First-principles data

When Li₂Mg₅Ga₄Te₁₂ in P1, triclinic is calculated with r2SCAN, the modulus of rigidity (G) is 12 GPa and the elastic modulus (E) is 29 GPa.